DFT results

DFT-r2SCAN predicts that tetragonal Ce1 Cr1 O1 P1 (P4/nmm) has a field gradient Vzz (O) of 0.68 ×10²¹ V/m², a field gradient's asymmetry (O) of 0.03, a quadrupole coupling size (O) of 0.424 MHz and a highest NQR line (O) of 0.127 MHz.

DFT-r2SCAN predicts that monoclinic calcium iridium oxide Ca2Ir3O8 (C2/m) has an elastic constant (C46) of -1.6 GPa.

r2SCAN+rVV10 gives rhombohedral silver tin telluride Ag4Sn2Te5 (R-3m) a calculated band gap with spin-orbit coupling of 0.00 eV.

DFT-HSE06 gives cubic cesium sodium tungsten chloride Cs2NaWCl6 (Fm-3m) a sizes of the largest moments within atomic spheres (W) of 1.86 μB.